DFT results

When rhombohedral LiSc2NbO6 in #146 is calculated with HSE06 (remark: without LO-TO splitting), the highest zone-center phonon frequency is 753 cm-1. When rhombohedral Ga3Al2P4N in #160 is calculated with PBEsol, the lowest optical phonon at the zone centre (negative if imaginary) is 57.89 cm⁻¹. We ran PET-MAD-S 1.6 (machine-learned potential) on rhombohedral Hf2CS in #166 and found that its lowest optical phonon at the zone centre (negative if imaginary) is 126.7 cm⁻¹. When trigonal Pb2CdS2Se in #156 is calculated with PBEsol, the elastic Debye temperature is 209.9 K. We ran PBEsol on orthorhombic ordered InTe0.5S0.5 in #31 (uniaxial strain ε = -1.2% along [001]) and found that its volume is 27.4 Å³/atom. When monoclinic Mg6IrRh2Cu3 in #12 is calculated with LDA (VWN), the density of states within about 0.4 eV of the Fermi level is 0.339 states/eV per atom. We ran HSE06 on rhombohedral Nb2V3Al in #166 (ε_biax = +2.4% in the (11-20) plane, all other strains zero) (remark: without LO-TO splitting) and found that its highest zone-center phonon frequency is 414 cm-1. We ran HSE06 on PbCdSe2 in R3m and found that its calculated band gap is 1.45 eV. When tetragonal PtCu4 in #87 is calculated with r2SCAN+rVV10, the formation energy is -0.11 eV/atom. When monoclinic CaEuSn4 in #10 is calculated with HISS (remark: doubtful: it relaxed to a cell whose proportions differ from the given one's by over 8%), the density of states within about 0.4 eV of the Fermi level is 0.099 states/eV per atom, the spin polarisation near the Fermi level is 14.70 %, the largest spin moment on one atom is 7.011 μB and the energy of mixing from CaSn2 and EuSn2 in the P-3m1 structure is -0.990 meV/atom. We ran WC on hexagonal Sc2Te in #194 and found that its density of states within about 0.2 eV of the Fermi level is 1.905 states/eV per atom. When monoclinic ordered Hf0.25Zr0.75Se0.25Te1.75 in #6 is calculated with SOGGA (remark: doubtful: it includes the strain energy of another functional's geometry), the formation energy is -0.88 eV/atom.